Computed values

Task: estimate the DFT-PBEsol result for Zr2GaB in R-3m, rhombohedral (+1% biaxial strain in the (11-20) plane).
Answer: average DOS within approximately ±0.2 eV of the Fermi level 0.492 states/eV per atom, ⟨v_F⟩ 4.372 10⁵ m/s, strain energy per atom 2.303 meV atom⁻¹ and avg. in-plane stress (+ = tension) 2.122 GPa

Task: estimate the WC result for infinite-layer CaCuO2 (+3.6% shear strain between [001] and [100]).
Answer: average DOS within approximately ±0.2 eV of the Fermi level 0.176 states/eV per atom, ⟨v_F⟩ 6.686 10⁵ m/s, strain energy per atom 1.845 meV atom⁻¹ and shear stress 1.417 GPa

Task: estimate the DFT (LDA) result for Y3Se4 in R-3m.
Answer: average DOS within approximately ±0.2 eV of the Fermi level 0.276 states/eV per atom

Task: estimate the optB88-vdW result for Zn3Hg2S4Te in Imm2 (-0.8% biaxial strain in the (001) plane).
Answer: average DOS within approximately ±0.2 eV of the Fermi level 0.032 states/eV per atom

Task: estimate the DFT-PBEsol result for FeCo3Ni4 in Immm, orthorhombic.
Answer: average DOS within approximately ±0.2 eV of the Fermi level 1.100 states/eV per atom, spin polarization P close to the Fermi level -67.08 % and maximum spin magnetic moment on a single atom 2.549 μB

Task: estimate the PBEsol+SOC result for CaFeIrGe2 in I-4m2, tetragonal.
Answer: average DOS within approximately ±0.2 eV of the Fermi level 0.719 states/eV per atom, maximum spin magnetic moment on a single atom 0.886 μB and highest atom-resolved orbital moment m_L in absolute value 0.013 μB

Q: What does r2SCAN+SOC give for WP (tungsten phosphide) in I4_1md, tetragonal?
A: The average DOS within approximately ±0.2 eV of the Fermi level is 0.503 states/eV per atom and the ⟨v_F⟩ is 4.889 10⁵ m/s.

Task: estimate the MS0 result for CuMo8 in I4/mmm, tetragonal.
Answer: average DOS within approximately ±0.2 eV of the Fermi level 0.733 states/eV per atom

Task: estimate the DFT-PBEsol result for Cd2PtSn in Cmc2_1, orthorhombic.
Answer: average DOS within approximately ±0.2 eV of the Fermi level 0.340 states/eV per atom

Task: estimate the HSEsol result for Co4PtNi in P-6m2, hexagonal.
Answer: average DOS within approximately ±0.2 eV of the Fermi level 0.291 states/eV per atom, spin polarization P close to the Fermi level -15.29 % and maximum spin magnetic moment on a single atom 2.221 μB

Q: What does rSCAN give for ScTe (scandium monotelluride) in P6_3/mmc, hexagonal (+1.5% biaxial strain in the (10-10) plane)?
A: The average DOS within approximately ±0.2 eV of the Fermi level is 0.603 states/eV per atom.

Q: What does DFT-HSE06 give for beta-molybdenum digermanide in I4/mmm, tetragonal?
A: The average DOS within approximately ±0.2 eV of the Fermi level is 0.064 states/eV per atom.

Q: What does optB86b-vdW give for Ti6O in P-31m, trigonal (+2% uniaxial strain along [0001])?
A: The average DOS within approximately ±0.2 eV of the Fermi level is 0.823 states/eV per atom.

Q: What does BEEF-vdW give for CaAgGe in P6_3/mmc, hexagonal?
A: The average DOS within approximately ±0.2 eV of the Fermi level is 0.509 states/eV per atom.

Task: estimate the DFT-r2SCAN result for IrMo4Al5 in P4/mmm.
Answer: average DOS within approximately ±0.2 eV of the Fermi level 0.574 states/eV per atom, elastic tensor component C11 395.3 GPa, elastic tensor component C12 49.06 GPa, elastic tensor component C13 144.3 GPa, elastic tensor component C33 266.6 GPa and elastic tensor component C44 93.81 GPa

Task: estimate the DFT-PBEsol result for MnCo2Pd in P3m1, trigonal.
Answer: average DOS within approximately ±0.2 eV of the Fermi level 1.160 states/eV per atom, ⟨v_F⟩ 2.318 10⁵ m/s, spin polarization P close to the Fermi level -48.19 %, maximum spin magnetic moment on a single atom 3.237 μB and orbital magnetic moment μ_L of the most magnetic species 0.005 μB

Q: What does r2SCAN+rVV10 give for Ag2Ni in P-3m1, trigonal (on the lattice of Pt2Ni)?
A: The average DOS within approximately ±0.2 eV of the Fermi level is 0.604 states/eV per atom and the ⟨v_F⟩ is 4.942 10⁵ m/s.

Q: What does DFT-PBEsol give for MgCuSTe in P4/mmm, tetragonal (at 4.5 GPa)?
A: The average DOS within approximately ±0.2 eV of the Fermi level is 0.390 states/eV per atom and the ⟨v_F⟩ is 5.658 10⁵ m/s.

Q: What does GAM give for Ti2BiSb3 in Fmm2, orthorhombic (-0.5% biaxial strain in the (001) plane)?
A: The average DOS within approximately ±0.2 eV of the Fermi level is 0.482 states/eV per atom, the strain energy per atom is 1.035 meV atom⁻¹ and the avg. in-plane stress (+ = tension) is -0.888 GPa.

Q: What does SCAN+rVV10 give for RuNi2Pt2Pd in P4/mmm, tetragonal (+2% biaxial strain in the (001) plane) (remark: doubtful)?
A: The average DOS within approximately ±0.2 eV of the Fermi level is 1.028 states/eV per atom, the spin polarization P close to the Fermi level is -49.37 % and the maximum spin magnetic moment on a single atom is 0.911 μB.

Q: What does DFT (LDA) give for ZrTaPt8 in Cmmm, orthorhombic?
A: The average DOS within approximately ±0.2 eV of the Fermi level is 1.017 states/eV per atom.

Task: estimate the DFT-PBEsol result for Sc2Mn3Ga in R-3m (at 5 GPa).
Answer: average DOS within approximately ±0.2 eV of the Fermi level 0.807 states/eV per atom

Task: estimate the PBEsol+SOC result for NpSbS in P4/nmm, tetragonal.
Answer: average DOS within approximately ±0.2 eV of the Fermi level 1.875 states/eV per atom, maximum spin magnetic moment on a single atom 3.317 μB and highest atom-resolved orbital moment m_L in absolute value 3.118 μB

Task: estimate the DFT-r2SCAN result for TaNb2W3Al2 in C2, monoclinic.
Answer: average DOS within approximately ±0.2 eV of the Fermi level 0.948 states/eV per atom